First-principles data

Q: What does LDA give for HfZr3Nb4N8 in P-6m2 (remark: doubtful: it includes the strain energy of another functional's geometry)?
A: The mixing enthalpy with respect to P-6m2 HfNbN2 and P-6m2 ZrNbN2 is 0.349 meV per atom.